r²SCAN run on FLaPRh (P4/nmm, tetragonal) finished: La 5d PDOS at EF (states/eV/La atom) = 0.26, La 4f PDOS at EF (states/eV/La atom) = 0.072, Rh 4d PDOS at EF (states/eV/Rh atom) = 0.40, P 3p PDOS at EF (states/eV/P atom) = 0.19, F 2p PDOS at EF (states/eV/F atom) = 0.010
r²SCAN run on Zr6FeS2 (Pnnm) finished: Zr 4d PDOS at EF (states/eV/Zr atom) = 0.81, Fe 3d PDOS at EF (states/eV/Fe atom) = 0.74, S 3p PDOS at EF (states/eV/S atom) = 0.064
r2SCAN+rVV10 run on I4PuSr (C2/m, monoclinic) finished: Sr 4d PDOS at EF (states/eV/Sr atom) = 0.007, Pu 6d PDOS at EF (states/eV/Pu atom) = 0.024, Pu 5f PDOS at EF (states/eV/Pu atom) = 0.55, I 5p PDOS at EF (states/eV/I atom) = 0.003
r²SCAN run on Ag4Ba2GeSn3 (P-4m2, tetragonal) finished: Ba 5d PDOS at EF (states/eV/Ba atom) = 0.49, Ag 4d PDOS at EF (states/eV/Ag atom) = 0.085, Sn 5s PDOS at EF (states/eV/Sn atom) = 0.046, Sn 5p PDOS at EF (states/eV/Sn atom) = 0.70, Ge 4s PDOS at EF (states/eV/Ge atom) = 0.078, Ge 4p PDOS at EF (states/eV/Ge atom) = 0.53
r²SCAN run on SrPt4Si4 (I422) finished: Sr 4d PDOS at EF (states/eV/Sr atom) = 0.24, Pt 5d PDOS at EF (states/eV/Pt atom) = 0.067, Si 3p PDOS at EF (states/eV/Si atom) = 0.093
r²SCAN run on LiPd6Pt (Fm-3m, cubic) finished: Pd 4d PDOS at EF (states/eV/Pd atom) = 1.38, Pt 5d PDOS at EF (states/eV/Pt atom) = 1.68
r²SCAN run on CoGa5Sc3 (Amm2, orthorhombic) finished: Sc 3d PDOS at EF (states/eV/Sc atom) = 0.33, Co 3d PDOS at EF (states/eV/Co atom) = 0.38, Ga 4s PDOS at EF (states/eV/Ga atom) = 0.011, Ga 4p PDOS at EF (states/eV/Ga atom) = 0.096
r²SCAN run on Rh5VZr2 (Pbam, orthorhombic) finished: Zr 4d PDOS at EF (states/eV/Zr atom) = 0.25, V 3d PDOS at EF (states/eV/V atom) = 1.11, Rh 4d PDOS at EF (states/eV/Rh atom) = 0.42
r²SCAN run on CoSrY3 (Pm-3m, cubic) finished: Sr 4d PDOS at EF (states/eV/Sr atom) = 1.04, Y 4d PDOS at EF (states/eV/Y atom) = 0.96, Co 3d PDOS at EF (states/eV/Co atom) = 0.23
r²SCAN run on Pd2PtTi2 (Cmcm, orthorhombic) finished: Ti 3d PDOS at EF (states/eV/Ti atom) = 0.89, Pd 4d PDOS at EF (states/eV/Pd atom) = 0.15, Pt 5d PDOS at EF (states/eV/Pt atom) = 0.26
r²SCAN run on Ni5SnY12 (Immm, orthorhombic) finished: Y 4d PDOS at EF (states/eV/Y atom) = 0.90, Ni 3d PDOS at EF (states/eV/Ni atom) = 0.38, Sn 5s PDOS at EF (states/eV/Sn atom) = 0.012, Sn 5p PDOS at EF (states/eV/Sn atom) = 0.34
r²SCAN run on Y5Sc4In4 (I4/m) finished: Y 4d PDOS at EF (states/eV/Y atom) = 0.66, Sc 3d PDOS at EF (states/eV/Sc atom) = 0.94, In 5s PDOS at EF (states/eV/In atom) = 0.011, In 5p PDOS at EF (states/eV/In atom) = 0.33
r²SCAN run on Ag4Ga2In (Cmmm, orthorhombic) finished: Ag 4d PDOS at EF (states/eV/Ag atom) = 0.061, In 5s PDOS at EF (states/eV/In atom) = 0.080, In 5p PDOS at EF (states/eV/In atom) = 0.48, Ga 4s PDOS at EF (states/eV/Ga atom) = 0.082, Ga 4p PDOS at EF (states/eV/Ga atom) = 0.44
r²SCAN run on La4Mg7Sn6 (C2/m, monoclinic) finished: La 5d PDOS at EF (states/eV/La atom) = 0.98, La 4f PDOS at EF (states/eV/La atom) = 0.084, Sn 5s PDOS at EF (states/eV/Sn atom) = 0.013, Sn 5p PDOS at EF (states/eV/Sn atom) = 0.20
r²SCAN run on Ca5MgPd6 (Immm, orthorhombic) finished: Ca 3d PDOS at EF (states/eV/Ca atom) = 0.30, Pd 4d PDOS at EF (states/eV/Pd atom) = 0.14
r²SCAN run on LaNiP (I41md) finished: La 5d PDOS at EF (states/eV/La atom) = 0.63, La 4f PDOS at EF (states/eV/La atom) = 0.064, Ni 3d PDOS at EF (states/eV/Ni atom) = 0.33, P 3p PDOS at EF (states/eV/P atom) = 0.20
r²SCAN run on Ac2AgO4 (I4/mmm) finished: Ag 4d PDOS at EF (states/eV/Ag atom) = 0.21, Ac 6d PDOS at EF (states/eV/Ac atom) = 0.003, Ac 5f PDOS at EF (states/eV/Ac atom) = 0.003, O 2p PDOS at EF (states/eV/O atom) = 0.072
r²SCAN run on AlGa (I41/amd, tetragonal) finished: Ga 4s PDOS at EF (states/eV/Ga atom) = 0.12, Ga 4p PDOS at EF (states/eV/Ga atom) = 0.24, Al 3p PDOS at EF (states/eV/Al atom) = 0.21
r²SCAN run on AsCaNi2Si (I4mm, tetragonal) finished: Ca 3d PDOS at EF (states/eV/Ca atom) = 0.37, Ni 3d PDOS at EF (states/eV/Ni atom) = 0.81, Si 3p PDOS at EF (states/eV/Si atom) = 0.38, As 4s PDOS at EF (states/eV/As atom) = 0.037, As 4p PDOS at EF (states/eV/As atom) = 0.42
r²SCAN run on La2Pt4InGe3 (P-4m2) finished: La 5d PDOS at EF (states/eV/La atom) = 0.73, La 4f PDOS at EF (states/eV/La atom) = 0.092, Pt 5d PDOS at EF (states/eV/Pt atom) = 0.34, In 5s PDOS at EF (states/eV/In atom) = 0.043, In 5p PDOS at EF (states/eV/In atom) = 0.43, Ge 4s PDOS at EF (states/eV/Ge atom) = 0.041
r²SCAN run on Ca2Ag3Al (P63/mmc) finished: Ca 3d PDOS at EF (states/eV/Ca atom) = 0.43, Ag 4d PDOS at EF (states/eV/Ag atom) = 0.048, Al 3p PDOS at EF (states/eV/Al atom) = 0.70
r²SCAN run on GeNi9Ta2 (P4/mmm, tetragonal) finished: Ta 5d PDOS at EF (states/eV/Ta atom) = 0.89, Ni 3d PDOS at EF (states/eV/Ni atom) = 0.53, Ge 4s PDOS at EF (states/eV/Ge atom) = 0.017, Ge 4p PDOS at EF (states/eV/Ge atom) = 0.80
r²SCAN run on InYZn (P-6m2, hexagonal) finished: Y 4d PDOS at EF (states/eV/Y atom) = 1.09, Zn 3d PDOS at EF (states/eV/Zn atom) = 0.014, In 5s PDOS at EF (states/eV/In atom) = 0.009, In 5p PDOS at EF (states/eV/In atom) = 0.27
r²SCAN run on AuPd2Zr (I4/mmm, tetragonal) finished: Zr 4d PDOS at EF (states/eV/Zr atom) = 0.64, Pd 4d PDOS at EF (states/eV/Pd atom) = 0.082, Au 5d PDOS at EF (states/eV/Au atom) = 0.067
r²SCAN run on CaYAg2Ga4 (Amm2) finished: Ca 3d PDOS at EF (states/eV/Ca atom) = 0.26, Y 4d PDOS at EF (states/eV/Y atom) = 0.60, Ag 4d PDOS at EF (states/eV/Ag atom) = 0.053, Ga 4s PDOS at EF (states/eV/Ga atom) = 0.039, Ga 4p PDOS at EF (states/eV/Ga atom) = 0.23
r²SCAN run on CaCrAl11 (C2/m) finished: Ca 3d PDOS at EF (states/eV/Ca atom) = 0.26, Cr 3d PDOS at EF (states/eV/Cr atom) = 0.90, Al 3p PDOS at EF (states/eV/Al atom) = 0.21
r²SCAN run on FeNbNiRh (Pmmm, orthorhombic) finished: Nb 4d PDOS at EF (states/eV/Nb atom) = 0.33, Fe 3d PDOS at EF (states/eV/Fe atom) = 0.55, Ni 3d PDOS at EF (states/eV/Ni atom) = 0.24, Rh 4d PDOS at EF (states/eV/Rh atom) = 0.17
r²SCAN run on Al3GaPt4 (R3, rhombohedral) finished: Pt 5d PDOS at EF (states/eV/Pt atom) = 0.13, Ga 4s PDOS at EF (states/eV/Ga atom) = 0.027, Ga 4p PDOS at EF (states/eV/Ga atom) = 0.15, Al 3p PDOS at EF (states/eV/Al atom) = 0.15
r²SCAN run on Al2CuNi9 (P4/mmm, tetragonal) finished: Ni 3d PDOS at EF (states/eV/Ni atom) = 0.69, Cu 3d PDOS at EF (states/eV/Cu atom) = 0.34, Al 3p PDOS at EF (states/eV/Al atom) = 0.15
r²SCAN run on AlGa3Sr (I4mm, tetragonal) finished: Sr 4d PDOS at EF (states/eV/Sr atom) = 0.15, Ga 4s PDOS at EF (states/eV/Ga atom) = 0.042, Ga 4p PDOS at EF (states/eV/Ga atom) = 0.16, Al 3p PDOS at EF (states/eV/Al atom) = 0.19
r²SCAN run on Nb2Pd9Al (P4/mmm) finished: Nb 4d PDOS at EF (states/eV/Nb atom) = 2.19, Pd 4d PDOS at EF (states/eV/Pd atom) = 0.27, Al 3p PDOS at EF (states/eV/Al atom) = 0.67
r²SCAN run on Au2Ba6ORh (P21/c, monoclinic) finished: Ba 5d PDOS at EF (states/eV/Ba atom) = 0.70, Rh 4d PDOS at EF (states/eV/Rh atom) = 0.16, Au 5d PDOS at EF (states/eV/Au atom) = 0.034, O 2p PDOS at EF (states/eV/O atom) = 0.055